First-principles data

At the WC level, Au1 Ca1 Zn3 (space group #107) shows a N(E) within ~0.2 eV of EF of 0.446 states/eV per atom.
According to rSCAN, Pd3 Zn1 (space group #139) has a N(E) within ~0.2 eV of EF of 0.730 states/eV per atom and a mean Fermi velocity ⟨vF⟩ of 2.892 10⁵ m/s.
According to vdW-DF-C09, Ba1 Ge1 Sn1 Zn2 (space group #44) has a N(E) within ~0.2 eV of EF of 0.251 states/eV per atom.
At the OFR2 level, TaW4 (space group R-3m) (+2% biaxial strain in the (11-20) plane) shows a N(E) within ~0.2 eV of EF of 0.385 states/eV per atom, a ΔE vs. the undeformed cell of 17.55 meV/atom and an average of the two in-plane principal stresses (tension taken as positive) of 8.865 GPa.
At the HSE06 level, Ag3 Au5 (space group #38) shows a N(E) within ~0.2 eV of EF of 0.262 states/eV per atom.
According to LDA+U, Pb2MnO2Cl2 (space group I4/mmm) has a N(E) within ~0.2 eV of EF of 0.076 states/eV per atom, a spin polarization ratio near the Fermi energy of 32.57 % and a highest spin moment of any atom of 4.474 μ_B.
At the r2SCAN+rVV10 level, SrCa3Cu (space group Pm-3m) (on the lattice of SrCa3Pt) (remark: doubtful) shows a N(E) within ~0.2 eV of EF of 1.047 states/eV per atom.
At the WC level, Al1 Ir2 Mg1 (space group #123) shows a N(E) within ~0.2 eV of EF of 0.299 states/eV per atom and a mean Fermi velocity ⟨vF⟩ of 7.991 10⁵ m/s.